DFT results

Task: estimate the PBEsol ΔSCF on r²SCAN+rVV10 geometries result for a surface Zr atom (bonded to 6 O, and to C of the adsorbate; 1.2 Å below the adsorbate-free surface's top heavy atom) beside intact adsorbed 1,3-dimethylimidazol-2-ylidene on surface-hydroxylated m-ZrO2(-111) (4.5 OH_br/nm²) (adsorbed at an areal density of 0.75/nm²) (remark: its lab check passed, but had no case like this; a bond of the surface opens; less sure for a transition metal in a compound).
Answer: zirconium 3d5/2 core-electron binding energy shift (ΔCEBE) from the same level in the substrate 0.10 eV